Computed values

LAK gives SnGeTeSe (Cm) (remark: doubtful: it includes the strain energy of another functional's geometry) a formation energy referenced to the Cm phases of SnGeTe2 and SnGeSe2 of 6.818 meV per atom.